{"formula": "the aqueous cleavage of the Si-O bond of Si(CH3)2(OH)-OSi(OH)3 (a cluster model of a low-k organosilicate) by acid hydrolysis with H3O⁺", "case": "3 further explicit waters, etchant at 1 mol/L, associative path", "xc": "ωB97M-V/SMD//B3LYP-D4", "remark": "this method missed its lab check; probably too high, as the hydronium must stay beside the bond", "reactant complex (RC) electronic energy relative to infinitely separated reactants [kJ mol⁻¹]": -53.4, "electronic energy of the first transition structure (Si–O formation accompanied by H transfer) measured from the reactants at infinite separation [kJ mol⁻¹]": 24.7, "electronic energy of the intermediate adduct with respect to the isolated reactants [kJ mol⁻¹]": 17.9, "electronic energy of the second saddle point (Si-O breaking) relative to the separated-reactant asymptote [kJ mol⁻¹]": 21.9, "electronic energy of the post-reactive complex measured from the reactants at infinite separation [kJ mol⁻¹]": -30.8}
{"formula": "gaseous IrCl3", "case": "name: iridium trichloride", "xc": "ωB97X-D3(BJ)", "charge on the Ir atom from Hirshfeld population analysis (HPA) [e]": 0.28, "min. signed Hirshfeld charge on one Cl atom [e]": -0.10, "most positive Hirshfeld charge on a single Cl atom [e]": -0.08, "Hirshfeld spin on Ir": 1.36, "minimum Hirshfeld spin population on any Cl atom": 0.13, "highest Cl Hirshfeld spin population": 0.26}
{"formula": "I atom transfer from adsorbed SiF3I to the Si-terminated TaSi2(10-12) surface, leaving SiF3*", "xc": "r2SCAN+rVV10//rev-vdW-DF2", "remark": "the same calculation in rev-vdW-DF2 missed its lab check", "activation barrier relative to the adsorbed reactant [eV]": 0.29, "transition-state energy relative to the gas-phase reactant [eV]": -0.08}
{"formula": "antipolar orthorhombic (Pbca) HfO2 with Al on 6.25% of the cation sites, Ce on 3.12% of the cation sites and compensating vacancies on 1.56% of the O sites", "case": "stress-free, one quasi-random Hf29Al2CeO63 cell", "xc": "r2SCAN+rVV10", "remark": "not checked against measurements", "energy difference from the polar Pca2_1 phase, E − E(Pca2_1) [meV per formula unit]": -10.4}
{"formula": "amorphous Ga-Zn oxide (Ga:Zn = 1:1)", "case": "hydroxyl's O at interstitial H (charge -1; with two electrons trapped on metals)", "xc": "HSE06 ΔSCF on r2SCAN geometries", "remark": "a learned potential made the glass; some sites may ionize in a larger cell; most sites include a lasting rearrangement of the glass; most sites are probably less stable than at charge +1", "1σ spread of the O 1s core-level binding-energy shift over 8 sites [eV]": 0.30}
{"formula": "gaseous AlBr3⁻", "case": "doublet, anion of: aluminium tribromide", "xc": "ωB97X-D3(BJ)", "ω_harm (mode 1 of 6, numbered by increasing wavenumber) [cm-1]": 78, "ω_harm (mode 2 of 6, numbered by increasing wavenumber) [cm-1]": 78, "ω_harm (mode 3 of 6, numbered by increasing wavenumber) [cm-1]": 125, "ω_harm (mode 4 of 6, numbered by increasing wavenumber) [cm-1]": 302, "ω_harm (mode 5 of 6, numbered by increasing wavenumber) [cm-1]": 374, "ω_harm (mode 6 of 6, numbered by increasing wavenumber) [cm-1]": 374}
{"formula": "Pt (111), bare", "case": "tetrakis(ethylmethylamido)hafnium adsorbed, 1.07 nm² surface unit cell", "xc": "r2SCAN+rVV10", "remark": "crowded by its periodic images; its electronic state is in doubt", "change in surface dipole moment per simulation cell upon adsorption (positive when its positive end faces outward) [e Å]": 1.13, "Φ(with adsorbate) − Φ(without adsorbate) [eV]": -1.92, "zero-point energy correction to the adsorption energy [eV]": 0.07, "molar entropy of adsorption (harmonic) at 250 °C and 1 bar [J/(mol K)]": -305}
{"formula": "C", "sg": "Fd-3m", "case": "interstitial O, charge 0, atom: C with 4 C at 1.46 to 1.55 Å, 3.2 Å from the defect", "xc": "r2SCAN ΔSCF", "remark": "such values missed their lab check", "C 1s core-level shift (CLS) referenced to the ideal bulk crystal [eV]": -0.25, "initial-state contribution to the C 1s core-level shift relative to the perfect crystal [eV]": -0.34, "core-hole screening component of the carbon 1s XPS chemical shift vs. the defect-free crystal [eV]": 0.09}